low-density a-InGaZnO4 (ρ = 5.53 g/cm³), In atom (bonded to 5 O; 2.48 Å from the defect) at an O vacancy (charge +2; the missing O was bonded to 1 In, 1 Ga and 1 Zn; nearest metals Zn at 2.4 Å, In at 2.5 Å, Ga at 2.7 Å, Zn at 3.0 Å and In at 3.2 Å) | DFT-r2SCAN (remark: such values missed their lab check, which had only other elements; a learned potential made the glass) | ¹¹⁵In quadrupole coupling C_Q (eQV_zz/h) -295 MHz | quadrupolar asymmetry parameter ηQ 0.46
interstitial O in amorphous In-Zn oxide (In:Zn = 1:1), at a site where it rests at charge 0 as a peroxide ion, with O bonded to In at 2.16 Å, In at 2.16 Å, and O bonded to Zn at 2.01 Å, In at 2.23 Å, Fermi level at the conduction band minimum, against ½O2 | DD-PBE0 (remark: a learned potential made the glass; not checked against measurements, and a related check on crystals missed; a single hole may be bound too weakly; one site in one model) | ΔEf (charge -1) 0.51 eV
H2O* + O* → 2 OH* on the Ru(10-15) surface | r2SCAN+rVV10//rev-vdW-DF2 (remark: not checked against measurements) | ΔE of reaction with adsorbates at infinite separation -0.48 eV
elemental silicon (Si), Mo(i) defect, μ_tot(q = +1) = 1 μB, μ_tot(q = 0) = 0 μB | DFT-HSE06 (remark: such energies were too low in their lab check) | vertical photoluminescence energy for electron capture at charge +1 0.76 eV | vertical photoionisation energy for electron release from charge state 0 0.92 eV | Eem for hole capture at q = 0 (vertical, if radiative) 0.22 eV | vertical optical ionization energy, hole to the valence band, initial charge state +1 0.38 eV
AlMe3 adsorbed on bare amorphous HfO2, intact molecule, surface coverage 0.84 nm^-2 | r2SCAN+rVV10 (remark: not checked against measurements; one small patch, and a learned potential made the glass) | E(adsorbate/surface) − E(surface) − ½E(Al2Me6) -1.98 eV
CuAl2 (I4/mcm), randomly placed interstitial H atoms, 11.9 per 100 lattice sites | DFT-PBEsol | mass per unit volume 4.34 g/cc | ΔV/V0 vs. the defect-free crystal with equal site count (uncertainty ≥ 0.5 percentage points) 3.8 %
alpha-aluminium oxide, Ru(Al) defect, chemical potentials referenced to the elemental phases | DFT-HSE06 (remark: a hybrid suits this metal reservoir poorly; not checked against measurements) | defect formation energy with EF halfway between the VBM and CBM 6.39 eV | energetically most favorable charge state, Fermi level halfway between VBM and CBM 0.00 e | E_f(q = +2, EF = E_VBM) 2.32 eV | E_f(q = +1, EF = E_VBM) 3.71 eV | E_f(q = 0, EF = E_VBM) 6.39 eV | E_f(q = -1, EF = E_VBM) 10.75 eV
α-cristobalite SiO2(101) with 4.9 single silanols per nm², Mo atom (in Cl3HMo; bonded to H and 3 Cl, and to O of the surface) of the adsorbed product of the step O-MoCl4* + AlHMe2 → O-MoHCl3* + AlMe2Cl (earlier: MoCl5 binds at O-H and loses Cl as HCl), coverage 0.61 per nm² | r2SCAN on r2SCAN+rVV10 geometries (remark: the product may have lower forms) | ground-state partial charge on Mo from Bader analysis 2.03 e | site-resolved Mo spin moment in the electronic ground state 0.82 μB